Computed values

Task: estimate the DFT (LDA) result for BaCaTi2O6 in I-42m.
Answer: wavenumber of the lowest-lying optical phonon at the Brillouin zone centre (negative if imaginary) -90.10 cm^-1, ⟨ε∞⟩ 6.555 and n_avg (long-wavelength limit, mean over directions) 2.560

Q: What does BKS (force field) give for low quartz (O2Si) (biaxial ε∥ = +1%, (0001) plane)?
A: The wavenumber of the lowest-lying optical phonon at the Brillouin zone centre (negative if imaginary) is 163.9 cm^-1.

Q: What does PBE+D3(BJ) give for AlCu2InO4 in P-3m1, No. 164 (biaxial ε∥ = -1.6%, (0001) plane)?
A: The wavenumber of the lowest-lying optical phonon at the Brillouin zone centre (negative if imaginary) is 37.23 cm^-1.

Q: What does vdW-DF-C09 give for CdSb2 in Pna21, No. 33?
A: The wavenumber of the lowest-lying optical phonon at the Brillouin zone centre (negative if imaginary) is 23.49 cm^-1.

Task: estimate the SevenNet-l3i5 (machine-learned potential) result for C5NbSi5Sn in Pm, No. 6.
Answer: wavenumber of the lowest-lying optical phonon at the Brillouin zone centre (negative if imaginary) 57.14 cm^-1

Task: estimate the MACE-MPA-0 (machine-learned potential) result for InGaAl6N8 in C2/m.
Answer: wavenumber of the lowest-lying optical phonon at the Brillouin zone centre (negative if imaginary) 119.3 cm^-1

Task: estimate the DFT-PBE result for Cl4MgSr in Cmc21, No. 36.
Answer: wavenumber of the lowest-lying optical phonon at the Brillouin zone centre (negative if imaginary) 31.60 cm^-1, ⟨ε∞⟩ 2.933 and n_avg (long-wavelength limit, mean over directions) 1.713

Task: estimate the DFT-PBE result for AsNbO4 in Cmcm, No. 63.
Answer: wavenumber of the lowest-lying optical phonon at the Brillouin zone centre (negative if imaginary) -189.8 cm^-1, ⟨ε∞⟩ 6.657 and n_avg (long-wavelength limit, mean over directions) 2.580

Task: estimate the DFT-PBE result for B20 OsSi.
Answer: wavenumber of the lowest-lying optical phonon at the Brillouin zone centre (negative if imaginary) 121.3 cm^-1

Task: estimate the DFT-PBE result for RbKHgO2 in I4mm.
Answer: wavenumber of the lowest-lying optical phonon at the Brillouin zone centre (negative if imaginary) 62.80 cm^-1, ⟨ε∞⟩ 3.025, n_avg (long-wavelength limit, mean over directions) 1.739 and birefringence n∥ − n⊥ relative to the optic axis 0.231

Task: estimate the MACE-MPA-0 (machine-learned potential) result for Au2CdY in Fm-3m, No. 225.
Answer: wavenumber of the lowest-lying optical phonon at the Brillouin zone centre (negative if imaginary) 58.74 cm^-1

Task: estimate the DFT-PBEsol result for AlGaNP in P3m1, No. 156 (biaxial ε∥ = -1%, (0001) plane).
Answer: wavenumber of the lowest-lying optical phonon at the Brillouin zone centre (negative if imaginary) 118.8 cm^-1

Q: What does DFT-PBEsol give for an ultrathin sheet of HfIN?
A: The wavenumber of the lowest-lying optical phonon at the Brillouin zone centre (negative if imaginary) is 61.95 cm^-1.

Task: estimate the PET-OMat-S (machine-learned potential) result for ordered Ta5Ge1.5Si1.5 in Fmm2, No. 42.
Answer: wavenumber of the lowest-lying optical phonon at the Brillouin zone centre (negative if imaginary) 100.6 cm^-1

Task: estimate the MACE-MPA-0 (machine-learned potential) result for CCsN in Amm2, No. 38.
Answer: wavenumber of the lowest-lying optical phonon at the Brillouin zone centre (negative if imaginary) 76.22 cm^-1

Q: What does PET-MAD-S 1.6 (machine-learned potential) give for CuHgPt2 in Fm-3m, No. 225?
A: The wavenumber of the lowest-lying optical phonon at the Brillouin zone centre (negative if imaginary) is 97.13 cm^-1.

Task: estimate the GFN1-xTB (tight binding) result for ordered Sn0.125Si0.875 in P-43m, No. 215.
Answer: wavenumber of the lowest-lying optical phonon at the Brillouin zone centre (negative if imaginary) 70.42 cm^-1

Q: What does SevenNet-0 (machine-learned potential) give for NaInF4 in R-3m?
A: The wavenumber of the lowest-lying optical phonon at the Brillouin zone centre (negative if imaginary) is 106.0 cm^-1.

Task: estimate the DFT-PBEsol result for L10 FeNi (biaxial ε∥ = +2%, (001) plane).
Answer: wavenumber of the lowest-lying optical phonon at the Brillouin zone centre (negative if imaginary) 214.0 cm^-1

Q: What does DFT-PBEsol give for ordered Mg0.5Zn0.5O in R3m, No. 160 (at 4 GPa)?
A: The wavenumber of the lowest-lying optical phonon at the Brillouin zone centre (negative if imaginary) is 110.7 cm^-1 and the ⟨ε∞⟩ is 3.821.

Task: estimate the PBE+D3 result for Sb2Se2Te in R-3m, No. 166 (biaxial ε∥ = +1%, (0001) plane).
Answer: wavenumber of the lowest-lying optical phonon at the Brillouin zone centre (negative if imaginary) 55.97 cm^-1

Task: estimate the PET-OMAD-S (machine-learned potential) result for COTaW in P3m1, No. 156.
Answer: wavenumber of the lowest-lying optical phonon at the Brillouin zone centre (negative if imaginary) 73.18 cm^-1

Q: What does DFT-PBEsol give for InPtTl in F-43m, No. 216?
A: The wavenumber of the lowest-lying optical phonon at the Brillouin zone centre (negative if imaginary) is 109.0 cm^-1.

Q: What does DFT-PBEsol give for BePt2Si in Fm-3m, No. 225 (at the lattice parameters of Pt2BeGa)?
A: The wavenumber of the lowest-lying optical phonon at the Brillouin zone centre (negative if imaginary) is 78.59 cm^-1.